Simulation summary

PBEsol gives Ga2AlSb3 (space group P3m1) (-1% biaxial strain in the (10-10) plane) (remark: without LO-TO splitting) a highest optical phonon frequency at Γ of 330 cm^-1.